## AsCaP (P21/m)
DFT (r2SCAN) results
highest zone-centre vibration of the computed cell: 401.1 cm⁻¹

## CaO2Ru2S4 (C2)
MACE-MPA-0 (machine-learned potential) results
highest zone-centre vibration of the computed cell: 469.6 cm⁻¹

## In3GaAs4 (Pmm2)
DFT (PBEsol) results
highest zone-centre vibration of the computed cell: 241.7 cm⁻¹

## Ca2O6ScTa (Fm-3m)
r2SCAN+D3(BJ)-ATM results
highest zone-centre vibration of the computed cell: 927.2 cm⁻¹

## Bi2Ca3 (P-3m1)
DFT (r2SCAN) results
remark: doubtful: it relaxed to a cell whose proportions differ from the given one's by over 8%
highest zone-centre vibration of the computed cell: 183.9 cm⁻¹

## zinc blende GaN (F-43m)
DFT (PBEsol) results
highest zone-centre vibration of the computed cell: 534.3 cm⁻¹

## AuAsO4 (C2/c)
DFT (r2SCAN) results
highest zone-centre vibration of the computed cell: 864.7 cm⁻¹

## IrSn (Cmcm)
PET-MAD-S 1.6 (machine-learned potential) results
highest zone-centre vibration of the computed cell: 201.3 cm⁻¹

## Au2S2IBr (P1)
rVV10 results
highest zone-centre vibration of the computed cell: 376.5 cm⁻¹
energy of mixing from AuSBr and AuSI in the P-1 structure: -2.680 meV/atom

## La8Se11S (Pm)
hybrid DFT (HSE06) results
highest zone-centre vibration of the computed cell: 249.5 cm⁻¹
energy of mixing from La2S3 and La2Se3 in the Pnma structure: 2.242 meV/atom

## AgLi2NaO4Zr (Cm)
DFT (r2SCAN) results
highest zone-centre vibration of the computed cell: 624.9 cm⁻¹

## Ga2Se3 (Cmc21)
rVV10 results
highest zone-centre vibration of the computed cell: 260.9 cm⁻¹

## Ba2O6SnTi (Fm-3m)
HISS results
highest zone-centre vibration of the computed cell: 804.8 cm⁻¹

## Ge2Si (C2221)
DFT (r2SCAN) results
highest zone-centre vibration of the computed cell: 405.8 cm⁻¹
energy of mixing from Ge and Si in the P43212 structure: 20.59 meV/atom

## L10 CoPd
MACE-MPA-0 (machine-learned potential) results
highest zone-centre vibration of the computed cell: 231.1 cm⁻¹

## GeS2 (P21/c)
HSE06+D3(BJ) results
highest zone-centre vibration of the computed cell: 449.7 cm⁻¹

## Si3GeO8 (P1)
MACE-MPA-0+D3(BJ) (machine-learned potential) results
highest zone-centre vibration of the computed cell: 1103 cm⁻¹

## CdGeAsP (I212121)
DFT (PBEsol) results
highest zone-centre vibration of the computed cell: 351.5 cm⁻¹
energy of mixing from CdGeP2 and CdGeAs2 in the I-42d structure: 5.722 meV/atom

## Gd3OZr (P-4m2), -1.5% uniaxial strain along [001]
MACE-MPA-0 (machine-learned potential) results
highest zone-centre vibration of the computed cell: 363.2 cm⁻¹
energy relative to the unstrained cell: 1.641 meV/atom
uniaxial stress, positive in tension: -1.531 GPa

## F3Sc (Pm-3m)
DFT (r2SCAN) results
highest zone-centre vibration of the computed cell: 652.0 cm⁻¹

## ordered Ga0.25In0.75As0.5P0.25Sb0.25 (Pm)
DFT (r2SCAN) results
highest zone-centre vibration of the computed cell: 300.9 cm⁻¹

## Al2As2InSb (Imm2)
PET-MAD-S 1.6 (machine-learned potential) results
highest zone-centre vibration of the computed cell: 356.1 cm⁻¹

## NiO (R-3m), -2.25% uniaxial strain along [11-20]
SevenNet-l3i5 (machine-learned potential) results
highest zone-centre vibration of the computed cell: 394.8 cm⁻¹
energy relative to the unstrained cell: 2.972 meV/atom
uniaxial stress, positive in tension: -4.462 GPa

## hexagonal La2O3
HSE12s results
highest zone-centre vibration of the computed cell: 560.3 cm⁻¹